* the reaction CH2N* → CH2* + N* on Mo(321): optB88-vdW//rev-vdW-DF2 (remark: not checked against measurements) energy change of the surface reaction, each species adsorbed on its own -0.20 eV
* loss of one H atom from adsorbed CH2C(O)CHC(CH2)O to the Ru(0001) surface, leaving CH2C(O)CHC(CH)O* and H*, at an oxygen precoverage of 3.9 atoms per nm², 1.02 nm² surface supercell: RPBE//rev-vdW-DF2 (remark: not checked against measurements) energy change of the surface reaction, each species adsorbed on its own 1.15 eV
* NH3* dissociation into NH2* + H* on the Rh(111) surface at an acac coverage of 1.3 nm⁻², 1.57 nm² cell, acac: acetylacetonate: r2SCAN+rVV10//rev-vdW-DF2 (remark: not checked against measurements; the slab's lower magnetic state isn't used) energy change of the surface reaction, each species adsorbed on its own 0.20 eV
* hydrogenated amorphous silicon carbonitride (a-SiCN:H, 39 at.% H, Si36N22C28H54 cell), reaction Si-CH3 + HBr → Si-Br + CH4 of one molecule with one Si-CH3 bond, lowest among the bonds of this kind examined: rev-vdW-DF2 on r2SCAN+rVV10 geometries (remark: the same calculation in r2SCAN+rVV10 missed its lab check on reaction energies; the glass is a bond-switching model) reaction energy E_rxn (w.r.t. the isolated molecule and bare glass, by-product outgassed, negative if downhill) -1.31 eV
* CHNH(a) → CH(a) + NH(a) at the Si-terminated TaSi2(10-12) surface: rev-vdW-DF2 (remark: not checked against measurements; the surface itself rearranges) energy change of the surface reaction, each species adsorbed on its own -1.24 eV
* La2Si2O7 (amorphous), reaction La-O + HF → La-F + H-O of one molecule with one La-O bond, attack at the La of one LaO7 unit, on a typical 2.51 Å bond whose leaving O is linked to 1 Si and 2 La at 97° and 136° to it: r2SCAN on r2SCAN+rVV10 geometries (remark: the same calculation in r2SCAN+rVV10 missed its lab check on reaction energies; a learned potential made the glass; other bonds change too; the search is unsure in glasses with a metal; the molecule falls apart with no barrier) ΔEr with respect to the isolated gas molecule and the empty glass host (exothermic if < 0) -0.69 eV
* the reaction AlClI2* → AlClI* + I* on Al/Co-terminated CoAl(110): optB88-vdW//rev-vdW-DF2 (remark: this method puts whole depositions too far uphill; an adsorbate has partly split; a bond is so stretched that an adsorbate may be little more than its pieces) energy change of the surface reaction, each species adsorbed on its own -0.47 eV
* loss of one H atom from adsorbed CH3N to the Al/Sc-terminated Al3Sc(111) surface, leaving CH2N* and H*: optB88-vdW//rev-vdW-DF2 (remark: not checked against measurements) energy change of the surface reaction, each species adsorbed on its own 0.65 eV
* OH-terminated amorphous InGaZnO4 (6.9 OH nm⁻²), reaction [C4H9S]* + MoO2Cl2 → Cl* + [C4H9S]MoO2Cl at a full inhibitor layer of butanethiol (bound by BuSH + OH* → C4H9S* + H2O; 5.2 per nm²), less one molecule per cell,, 1.16 nm² surface unit cell: rev-vdW-DF2//r2SCAN+rVV10 (remark: not checked against measurements; one patch of a glass that a learned potential made; the slab has a lower form) adsorbed-product state energy with respect to the isolated reactants -0.60 eV
* OH-terminated amorphous Al2O3 (7.2 OH nm⁻²), reaction [C5H7O2]* + Mo(PhEt)2 → [C5H7O2]Mo(PhEt)* + PhEt (Mo(PhEt)2 = bis(ethylbenzene)molybdenum) at a full inhibitor layer of acetylacetone (enol) (bound by Hacac + OH* → C5H7O2* + H2O; 3.6 per nm²), less one molecule per cell,, 1.11 nm² surface unit cell: r2SCAN+rVV10 (remark: not checked against measurements; one patch of a glass that a learned potential made; the slab has a lower form) adsorbed-product state energy with respect to the isolated reactants 0.50 eV, ΔE_rxn (separated reactants → separated products) 1.09 eV
* reaction Ta(N(CH3)2)4(NH)* → Ta(N(CH3)2)4N* + H* on N-terminated ε-TaN(10-11): r2SCAN+rVV10//rev-vdW-DF2 (remark: this method puts whole depositions too far uphill) energy change of the surface reaction, each species adsorbed on its own -1.02 eV
* elementary step CH2CCH* → CHCCH* + H* on Si-terminated MoSi2(10-11) (hexagonal phase): optB88-vdW//rev-vdW-DF2 (remark: not checked against measurements) energy change of the surface reaction, each species adsorbed on its own 0.01 eV
* surface reaction Al(CH3)2ClF(ads) + IrF5(ads) → Ir(CH3)F5(ads) + Al(CH3)ClF(ads) on Al/Ir-terminated IrAl(110): RPBE//rev-vdW-DF2 (remark: this method puts whole depositions too far uphill) energy change of the surface reaction, each species adsorbed on its own -0.02 eV
* bare Pt(111), reaction MoF6 → MoF5* + F*, 1.07 nm² cell: RPBE//r2SCAN+rVV10 (remark: not checked against measurements; its electronic state is in doubt) adsorbed-product state energy with respect to the isolated reactants 1.50 eV
* reaction AlH2(N(CH3)3)* → AlH(N(CH3)3)* + H* on Al-terminated θ-CuAl2(001): r2SCAN+rVV10//rev-vdW-DF2 (remark: this method puts whole depositions too far uphill) energy change of the surface reaction, each species adsorbed on its own 0.39 eV
* hydroxylated α-cristobalite SiO2(101) (4.9 single silanols/nm²), reaction O-H* + Ru(EtCp)2 → O-Ru(EtCp)* + EtCpH (Ru(EtCp)2 = bis(ethylcyclopentadienyl)ruthenium) at a full inhibitor layer of (dimethylamino)trimethylsilane (bound by SiMe3(NMe2) + H* → SiC3H9* + C2H7N; 2.5 per nm²), less one molecule per cell,, 1.63 nm² surface unit cell: optB88-vdW//r2SCAN+rVV10 (remark: not checked against measurements) adsorbed-product state energy with respect to the isolated reactants 0.25 eV
* the reaction AlCpCl2* → AlCpCl* + Cl* on Al/Ni-terminated NiAl(110): rev-vdW-DF2 (remark: this method puts whole depositions too far uphill) energy change of the surface reaction, each species adsorbed on its own 0.25 eV
* SiH3CH3* → CH3* + SiH3* step on the Ni-terminated (100) facet of δ-Ni2Si, indexed with b < a < c: optB88-vdW//rev-vdW-DF2 (remark: not checked against measurements) energy change of the surface reaction, each species adsorbed on its own 0.10 eV
* the reaction Ru(C2H5)Cl3* → RuCl3* + C2H5* on Al-terminated RuAl(100): r2SCAN+rVV10//rev-vdW-DF2 (remark: this method puts whole depositions too far uphill; a bond is so stretched that an adsorbate may be little more than its pieces) energy change of the surface reaction, each species adsorbed on its own 0.76 eV
* reaction Mo((CH3)3CNH2)N* → MoN* + (CH3)3CNH2* on Mo/N-terminated β-Mo2N(001): optB88-vdW//rev-vdW-DF2 (remark: this method puts whole depositions too far uphill) energy change of the surface reaction, each species adsorbed on its own 0.24 eV
* In2O3 (amorphous), reaction In-O + HF → In-F + H-O of one molecule with one In-O bond, typical-bond average, N = 3: r2SCAN+rVV10 (remark: this method missed its lab check on reaction energies; a learned potential made the glass; the search is unsure in glasses with a metal; at some sites the attacked bond doesn't fully break) ΔEr with respect to the isolated gas molecule and the empty glass host (exothermic if < 0) -0.16 eV
* amorphous WO3 with 4.1 OH per nm² (a model of tungsten's native oxide), carrying the product of O-H* + MoO2Cl2 → O-MoO2Cl* + HCl, reaction MoO2Cl* + H2 → (MoO2Cl·H2)* (with its H-H bond parted), 1.46 nm² surface unit cell: r2SCAN+rVV10 (remark: not checked against measurements; one patch of a glass that a learned potential made; the path was followed in a higher electronic state; the precursor's own reaction is doubtful) adsorbed-product state energy with respect to the isolated reactants -0.26 eV
* amorphous Ta2O5 with 4.7 OH per nm², reaction O-Hf(C5H5)(NMe2)2* + H2O → O-Hf(C5H5)(NMe2)(OH)* + HNMe2 (co-reactant's ligand exchange; following O-H* + HfCp(NMe2)3 → O-Hf(C5H5)(NMe2)2* + HNMe2; the grafted Hf is bonded to one O of the surface), 1.27 nm² cell: r2SCAN+rVV10 (remark: not checked against measurements; one patch of a glass that a learned potential made; other bonds change too) ΔE_rxn from the separated reactants to the separated products 0.09 eV, reaction energy ΔE, separated reactants → adsorbed products (before desorption) -1.25 eV, desorption energy of the gas-phase product 1.34 eV
* dissociation of SiCl4* into SiCl3* and Cl* on the Si-terminated HfSi(210) surface (lattice parameters b < c < a): r2SCAN+rVV10//rev-vdW-DF2 (remark: not checked against measurements) energy change of the surface reaction, each species adsorbed on its own -2.12 eV
* reaction C2H2* → 2 CH* on Si-terminated MnP-type RhSi(011) (axes b < a < c): RPBE//rev-vdW-DF2 (remark: not checked against measurements) energy change of the surface reaction, each species adsorbed on its own 1.66 eV
* the reaction SiI2OCH(CH3)2* → SiIOCH(CH3)2* + I* on Si-terminated C54-TiSi2(111): RPBE//rev-vdW-DF2 (remark: not checked against measurements) energy change of the surface reaction, each species adsorbed on its own -0.22 eV
* H-covered GaN(0001), strained by +1.5% in its plane, reaction H* + H* → H2(g) (recombinative desorption) at two neighbouring top atoms (Ga-H and Ga-H), θ(H) = 3/4, in-plane cell area 1.08 nm²: rev-vdW-DF2//r2SCAN+rVV10 (remark: not checked against measurements) reaction energy with products at infinite separation 2.18 eV, energy of reaction to the adsorbed products (desorption not included) 2.05 eV, desorption energy of the gas-phase product 0.14 eV
* loss of one H atom from adsorbed Hf(NH)Cl3 to the Hf/N-terminated HfN(100) surface, leaving HfNCl3* and H*: rev-vdW-DF2 (remark: this method puts whole depositions too far uphill; the program warned about an electronic state) energy change of the surface reaction, each species adsorbed on its own 0.39 eV
* a-HfO2 surface, no adsorbates, ligand transfer O* + SF4 → O-SF3* + F*, which hands F to a top Hf atom (originally bonded to 5 O), surface unit cell of 1.19 nm²: rev-vdW-DF2//r2SCAN+rVV10 (remark: not checked against measurements; one patch of a glass that a learned potential made) reaction energy with the separated reactants as the zero of energy -2.45 eV
* CCHCC(ads) → CHC(ads) + C2(ads) on Co(0001): r2SCAN+rVV10//rev-vdW-DF2 (remark: not checked against measurements; its magnetic state may differ from rev-vdW-DF2's) energy change of the surface reaction, each species adsorbed on its own 0.07 eV
* bare Cu(111), reaction MoCl5 → MoCl4* + Cl* at a full inhibitor layer of acetylacetone (enol) (bound by Hacac → C5H7O2* + ½ H2; 2.7 per nm²), less one molecule per cell,, 1.48 nm² cell: rev-vdW-DF2//r2SCAN+rVV10 (remark: not checked against measurements) adsorbed-product state energy with respect to the isolated reactants -3.05 eV
* CH2C* dissociation to CHC* + H* at the (111) surface of iridium: r2SCAN+rVV10//rev-vdW-DF2 (remark: not checked against measurements) energy change of the surface reaction, each species adsorbed on its own 0.58 eV